First-principles data

Task: estimate the PBEsol+DMFT result for RuIr6Ni [P4/mmm].
Answer: maximum dynamically screened moment of a d shell in the paramagnetic state 0.170 μB, largest unscreened (instantaneous) d-shell local moment 1.558 μB and effective mass enhancement 1.121

Q: What does PBEsol+DMFT give for Ta5VCo10 [Immm] (+1.5% biaxial strain in the (001) plane)?
A: The maximum dynamically screened moment of a d shell in the paramagnetic state is 0.555 μB, the largest unscreened (instantaneous) d-shell local moment is 1.898 μB and the effective mass enhancement is 1.473.

Task: estimate the PBEsol+DMFT result for Mn4Se2STe [I-42m] (on the lattice of Zn4Se2STe).
Answer: maximum dynamically screened moment of a d shell in the paramagnetic state 4.727 μB and largest unscreened (instantaneous) d-shell local moment 4.755 μB

Task: estimate the PBEsol+DMFT result for tetragonal NiAg6 [I4/mmm].
Answer: maximum dynamically screened moment of a d shell in the paramagnetic state 0.388 μB, largest unscreened (instantaneous) d-shell local moment 0.997 μB and effective mass enhancement 1.724